Simulation summary

Within r2SCAN+rVV10, the (211) surface of KInTe₂ (I4/mcm) is found to have a surface energy of 0.37 J/m2.
Zr₅Sn₄ (P6₃/mcm) was studied in r²SCAN, where its ratio of the second-greatest to the greatest of the three principal plasma energies equals 0.61, its share of sunlight that a flat surface absorbs equals 48 %, its plasmonic quality −ε1/ε2 at 1550 nm equals 0.00, its reflectance at 1550 nm equals 61 % and its contrast of the reflectance between polarisations at 1550 nm equals 11 points.
Within r²SCAN, Gd₃ScO₆ (Cmc2₁) (remark: without LO-TO splitting) is found to have a highest zone-center phonon frequency of 643 cm-1.
The (101) surface of LuPd₂Si (Pnma) was studied in r²SCAN, where its work function equals 3.35 eV.
Within G₀W₀@r2SCAN, NaSn₄S₈ (F4̄3m) is found to have a narrowing of the bands at the Fermi level by G0W0 from r2SCAN of -5 %, an occupied bandwidth by G0W0 from r2SCAN of 0.59 eV and a quasiparticle weight Z at the Fermi level by G0W0 from r2SCAN of 0.632.
The (001) surface of Ti₄Ir₃ (P1̄) was studied in r²SCAN, where its surface energy equals 2.05 J/m2.
Ag₂CuSbS₄ (I4̄) was studied in r²SCAN, where its density equals 4.90 g/cm³, its energy above competing phases equals 13 meV/atom and its cohesive energy equals 3.21 eV/atom.
Within r2SCAN+U, hexagonal cobalt monoxide is found to have a free path beyond which half of the heat is carried at 300 K by the Boltzmann equation in r2SCAN+U of 76.1 nm and a share of the heat-carrying phonons' scattering that is by four-phonon collisions at 300 K by the Boltzmann equation in r2SCAN+U of 17.5 %.